DFT results

When WSi2 (I4/mmm, No. 139) (C11b structure, under a constant hydrostatic tension of 2 GPa, in tension along [100], other stresses relaxed, stress and strain counted from the hydrostatic state) is calculated with DFT-r2SCAN (remark: past the first instability in r2SCAN), the ρv² of the slowest elastic wave at 15% elongation is 27.0 GPa.
When the Cl_O defect in a-In-Ga-Zn-O with a cation ratio of In:Ga:Zn = 1:3:6 (at an O site originally bonded to Ga at 1.83 Å, Zn at 2.04 Å, In at 2.13 Å) is calculated with HSE06 (relaxed in HSE06) (remark: a learned potential made the glass; not checked against measurements; one site in one model), the E_CBM - E(+1/-1) is -0.47 eV.
We ran r²SCAN + Boltzmann transport with a constant mean free path on HfSb2 (Pnnm) (r2SCAN structure, axes c < a < b) (remark: not checked against measurements) and found that its transverse ordinary magnetoresistance Δρ/ρ_0 (three-axis mean, B × mean free path = 100 T·nm) is 3.9 %, its transverse ordinary magnetoresistance Δρ/ρ_0 (three-axis mean, B × mean free path = 1000 T·nm) is 120 %, its orbital magnetoresistance with field parallel to current (average of three axes, B times mean free path = 100 T nm) is 1.2 % and its orbital magnetoresistance with field parallel to current (average of three axes, B times mean free path = 1000 T nm) is 13 %.
When RuO4* → RuO3* + O* on Ru(10-15) precovered with 8.9 O/nm² (1.35 nm² cell) is calculated with rev-vdW-DF2 (remark: this method missed its lab check on clean surfaces' barriers; the barrier may be too high, as the path starts above the reactants' lowest state; the layer rearranges into a higher form than its reference, and a lower one may exist; the search may have missed a lower arrangement of the layer; the saddle is mainly another motion than the bond's breaking), the transition-state energy referenced to the vapour-phase reactant is -3.13 eV and the ΔΔE_TS (covered − clean, each vs. gas phase) is 3.33 eV.
We ran r²SCAN+rVV10 on Ti adatom on free-standing monolayer SnO (remark: the same atoms are lower as another defect; such values missed their lab check) and found that its E(+2/+1) - E_VBM is 0.61 eV, its E_CBM - E(+2/+1) is 2.81 eV, its absolute (+2/+1) transition level (vacuum level = 0) is -5.25 eV, its E(+1/0) - E_VBM is 1.81 eV, its E_CBM - E(+1/0) is 1.61 eV and its absolute (+1/0) transition level (vacuum level = 0) is -4.04 eV.
When a Zn atom (bonded to 4 O; 2.89 Å from the defect) at interstitial H (charge -1; as a hydroxyl; nearest metals Zn at 2.4 Å, Zn at 2.5 Å, In at 2.7 Å, Zn at 2.9 Å and Zn at 3.3 Å) in non-crystalline In–Ga–Zn oxide with [In]:[Ga]:[Zn] = 5:1:6 is calculated with LAK on r²SCAN geometries (remark: such values missed their lab check; a learned potential made the glass; it may ionize in a larger cell; metals trap two of the electrons, and in HSE06 such forms are almost never as stable as charge +1), the C_Q (e²qQ/h) of ⁶⁷Zn is 10.6 MHz.
We ran LAK on r²SCAN geometries on an O atom (neighbours Zn at 1.92 Å (which has 5 O), Zn at 2.00 Å (4 O), In at 2.09 Å (6 O), In at 2.51 Å (6 O); 2.52 Å from the defect) at interstitial H (charge 0; as H on metal; nearest metals Zn at 1.7 Å, In at 2.1 Å, In at 2.7 Å, In at 3.1 Å and Ga at 3.3 Å) in amorphous InGaZnO4 (remark: a learned potential made the glass; the structure isn't a minimum in HSE06; this form is never the stable one in HSE06) and found that its isotropic ¹⁷O hyperfine constant a_iso is -35.4 MHz, its principal ¹⁷O hyperfine coupling constant of smallest magnitude is -18.7 MHz, its ¹⁷O hyperfine coupling A_yy (intermediate-magnitude principal value) is -18.9 MHz and its largest-magnitude ¹⁷O A-tensor principal component is -68.6 MHz.
When gaseous IrOF4 (name: tetrafluorooxoiridium) is calculated with B2GP-PLYP-D3(BJ)//ωB97X-D3(BJ), the change in electronic energy from doublet to quartet is 0.35 eV.
We ran r²SCAN+rVV10 on polar o-ZrO2 co-doped on the cation sublattice with Y (3.12%) and Nb (3.12%) (stress-free, one quasi-random Zr30YNbO64 cell, uniform polarization reversal with oxygen crossing the cation planes, through Pbcm) and found that its mean distance moved by the anions relative to the cations is 0.699 Å and its effective charge of an anion over its travel is -2.02 e.
When the reaction SiH3CH3(g) → SiH2CH3* + H* (dissociative adsorption) at the two atoms of one dimer (bare Si and bare Si) on clean Si0.5Ge0.5(001)-2×1, strained to the lattice of Si (−2.0%) (2.36 nm² cell) is calculated with HSE06-D3(BJ)//r²SCAN+rVV10 (remark: not checked against measurements; one random arrangement of the alloy), the adsorption energy before reaction, E(adsorbed) − E(separated) is -0.62 eV and the overall reaction energy, from the separated reactants to the product is -2.37 eV.
We ran r²SCAN+rVV10 on the reaction [C6H5S]* + Ru(tmm)(CO)3 → [C6H5S]Ru(tmm)(CO)2* + CO (Ru(tmm)(CO)3 = tricarbonyl(trimethylenemethane)ruthenium) at a full inhibitor layer of benzenethiol (bound by PhSH + NH2* → C6H5S* + NH3; 3.4 per nm²) on a-Si3N4 with 4.3 NH2/nm² and 4.3 NH/nm² (1.16 nm² cell) (remark: an unconfirmed saddle; one patch of a glass that a learned potential made; the slab has a lower form) and found that its reacting Ru-S distance at the transition state is 3.03 Å and its reacting Ru-C distance at the transition state is 2.75 Å.
We ran RPBE//rev-vdW-DF2 on SiHI2 adsorbed on the Mo(111) surface (remark: the same calculation in rev-vdW-DF2 missed its lab check; some starts fell apart, so it may be short-lived) and found that its formation energy relative to HI(g), SiH4(g) and H2(g) is -3.21 eV.